Crystal	Case	Functional	Remark	Result
TS2 of Si–Si bond oxidation by H<sub>2</sub>SO<sub>5</sub>(aq), SiH(SiH<sub>3</sub>)(OH)–SiH<sub>3</sub> silicon model cluster	3 further explicit waters, etchant at 1 mol/L, its parts already together, multistep oxidation; at this point: 2 Si-O bonds form, Si-Si breaks, O-O breaks and H transfer	ωB97M-V/SMD//B3LYP-D4	probably too high, as this functional overestimates saddles with a long O-O bond	Si-Si Wiberg bond order (bond to the leaving group) 0.70; net atomic charge of the silicon centre from intrinsic atomic orbitals 0.78 e; net atomic charge of the leaving Si from IAO population analysis 0.44 e; WBI(Si–O, forming) 0.08
amorphous In-Ga-Zn oxide (In:Ga:Zn = 5:1:3)	O atom (of a hydroxyl; neighbours Zn at 2.10 Å (which has 5 O), In at 2.16 Å (6 O), In at 2.23 Å (5 O); H at 0.977 Å; 0.98 Å from the defect) at interstitial H (charge +1; as a hydroxyl; nearest metals Zn at 2.4 Å, Zn at 2.5 Å, Zn at 2.5 Å, In at 2.6 Å and In at 2.7 Å)	r2SCAN with a full core hole	such values missed their lab check; a learned potential made the glass; the structure isn't a minimum in HSE06; includes a lasting rearrangement of the glass	defect-induced shift of the same atom's O K-edge onset 1.81 eV; O K-edge absorption centroid shift relative to the same atom without the defect 0.86 eV
wurtzite ZnS with Cd on 41.7% of the cation sites	stress-free, one quasi-random Zn28Cd20S48 cell	DFT (r2SCAN)	not checked against measurements	c-axis longitudinal speed of sound under open-circuit conditions 5.25 km/s
gallium nitride (GaN)	Be-P pair (BeGa–PN), charge +1, C1 symmetry, atom: the defect's Be, with 3 N and 1 P as neighbours	DFT (r2SCAN)	-	on-site IFC along the stiffest principal axis (rest of the lattice fixed) 16.6 eV/Å²; self-force constant along the middle principal axis with the rest of the lattice frozen 16.3 eV/Å²; on-site IFC (softest axis, other atoms fixed) 7.71 eV/Å²
amorphous phase of In-Ga-Zn-O with 1:4:1 cation stoichiometry	O atom (bonded to 3 Ga; 3.75 Å from the defect) at an O vacancy holding one H (charge +1; as H on metal; the missing O was bonded to 2 Ga; nearest metals Ga at 1.8 Å, Ga at 2.4 Å, Zn at 2.7 Å, Ga at 2.9 Å and Zn at 3.0 Å)	DFT (r2SCAN)	not checked against measurements; a learned potential made the glass; without the cell's charged background, about 0.2 eV higher per unit of positive charge; with the core hole its sign may differ	initial-state chemical shift of the O 1s binding energy from its mean in the defect-free film 0.19 eV; O 1s binding energy shift in the initial-state approximation, relative to the same atom without the defect 0.18 eV
silicon dangling bond with two Si neighbors and one O neighbor, near the interface between Si(001) and HfSiO<sub>4</sub>	0.7 Å into the Si from interface 1, the upper (001) face of Si against HfSiO4, total charge +1, reaction: Si-H + H on an anion → bare Si + H2	HISS + transition-state theory with a kT/h prefactor	one path at one site in one model; the same calculation in HSE06 missed its lab check	log10 of the reverse-reaction rate per second with zero-point vibrational energy correction, 125 °C 10.9; log10 of the reverse-reaction rate per second with zero-point vibrational energy correction, 400 °C 11.9
low-cristobalite SiO<sub>2</sub> (101) facet terminated by single silanols at 4.9/nm²	O atom (in F4HO2W; bonded to H and O; donating an H bond to O) of the adsorbed product of the step O-WF5* + H2O2 → O-WF4(OOH)* + HF (earlier: WF6 binds at O-H and loses F as HF), θ = 0.61 nm⁻²	HSE06 ΔSCF on r2SCAN+rVV10 geometries	not checked against measurements; the product may have lower forms; less sure, as electrons probably drifted into a level that the hole pulls down	O 1s BE shift (ref. O bound to H and O in H<sub>2</sub>O<sub>2</sub> gas) -1.13 eV
monolayer PtSe2 on a polar monolayer of CuBiP2S6	√3×√3 on 1×1 cells, rotated by 30°, the polar layer strained to fit, the polar layer's dipole towards PtSe2, which lies on its side with the Cu	optB86b-vdW	not checked against measurements	electrostatic potential step ΔV (upper minus lower vacuum) 0.299 V
aluminum nitride (AlN)	S-Zr pair (SN–ZrAl), charge -1, spin 1/2, about C1 symmetry, nucleus: Al with 4 N at 1.83 to 1.91 Å, 3.12 Å from the atom with the most spin	PBEsol on HSE06 geometries	the ground state is unsure; the isotropic part lacks core polarization	isotropic component of the aluminum-27 hyperfine interaction 10.4 MHz; axial part b of the aluminum-27 hyperfine interaction (A∥ = A<sub>iso</sub> + 2b) 0.96 MHz
elementary step SiCl<sub>4</sub>* → SiCl<sub>3</sub>* + Cl* on the Si termination of NiSi<sub>2</sub>(111) at 15.6 nm⁻² Ni precoverage	1.15 nm² surface supercell	rev-vdW-DF2	this method missed its lab check on clean surfaces' barriers; DFT didn't follow the whole path; it binds differently on the clean surface	E<sub>TS</sub>(covered) − E<sub>TS</sub>(clean), both relative to the gas phase -0.78 eV
amorphous In-Ga-Zn oxide (In:Ga:Zn = 2:3:1)	O atom (bonded to 1 In and 2 Ga; 2.60 Å from the defect) at an O vacancy (charge +2; the missing O was bonded to 3 In and 1 Ga; nearest metals In at 2.4 Å, In at 2.4 Å, In at 2.5 Å, Ga at 2.6 Å and Ga at 2.6 Å)	HSE06 on r2SCAN geometries	such values missed their lab check; a learned potential made the glass; includes a lasting rearrangement of the glass	C_Q(¹⁷O) 5.78 MHz
Al-doped SrZrO<sub>3</sub> perovskite with 1 Al on Zr sites and 1 interstitial hydrogen per 8 f.u.	lowest-energy configuration found, zero stress, space group P1	r2SCAN+rVV10	not checked against measurements	calculated band gap 4.2 eV